BaLa2Ir (R-3m) by vdW-DF-cx => density of states within about 0.2 eV of the Fermi energy 0.933 states/eV per atom
CsKIn2F6 (R3), +1.6% biaxial strain in the (10-10) plane by LDA (remark: doubtful) => conduction-band effective mass 0.67 mₑ
Sc5NbRu8In2 (P2/m) by N12 => volume per atom 15.9 Å3/atom
MoPtSe2Te2 (P-3m1) by LDA (remark: doubtful: it relaxed to a cell whose proportions differ from the given one's by over 8%) => enthalpy of formation -0.24 eV per atom
HfSb2 (Pnma) by MACE-MPA-0 (machine-learned potential) => enthalpy of formation -0.42 eV per atom
Ga5Sb2AsSe3 (Pmm2) by r²SCAN => volume per atom 26.9 Å3/atom
A15 vanadium-gallium, no spin by PBEsol => calculated bandgap 0.00 eV; vs experiment: V3Ga (β, Cr3Si type, Pm-3n): band gap = 0 eV (a metal, no gap)
Sc3AuIn2 (P4/mmm) by LDA (remark: doubtful: it includes the strain energy of another functional's geometry) => enthalpy of formation -0.63 eV per atom
Tl4SiC4 (P63mc) by PBEsol => density of states within about 0.4 eV of the Fermi energy 0.205 states/eV per atom, modulus of rigidity (Hill average) 27.47 GPa, VRH Young's modulus 74.41 GPa, elastic stiffness coefficient c11 148.5 GPa, elastic stiffness coefficient c12 92.27 GPa, elastic stiffness coefficient c13 46.60 GPa
ilmenite-type ZnTiO3 (R-3), +1% biaxial strain in the (0001) plane by rigid-ion Morse (force field) => strain energy 2.634 meV atom⁻¹, ⟨σ∥⟩ (tension positive) 4.006 GPa
Pt5Au (Cmmm) by r²SCAN => density 20.70 g/cm3, mean nearest-neighbour distance 2.784 Å, unit cell dimension a 4.000 Å, unit-cell edge length b 11.90 Å, lattice parameter c 3.952 Å, mean distance between the platinum site and the 12 closest atoms 2.808 Å
FeCo4Pd (P3m1) by EAM (force field) => modulus of rigidity (Hill average) 52.79 GPa, VRH Young's modulus 143.2 GPa, elastic stiffness coefficient c11 238.0 GPa, elastic stiffness coefficient c12 150.7 GPa, elastic stiffness coefficient c13 107.8 GPa, elastic stiffness coefficient c33 281.6 GPa
GaIn3N4 (C2/m) by HSE06 => calculated direct gap Eg,dir 1.337 eV
AlB3As4 (R3m), +2% uniaxial strain along [1-100] by GFN1-xTB (tight binding) => volume per atom 15.2 Å3/atom
BaCu2Si (R3m) by MACE-MPA-0 (machine-learned potential) => elastic stiffness coefficient c44 1.64 GPa, Poisson's ratio νH in the Hill approximation 0.360
Sr3Zn (P4/mmm), +2% biaxial strain in the (001) plane by LDA => density of states within about 0.2 eV of the Fermi energy 0.739 states/eV per atom, average band velocity magnitude at EF 4.052 10⁵ m/s, strain energy 3.383 meV atom⁻¹, ⟨σ∥⟩ (tension positive) 0.786 GPa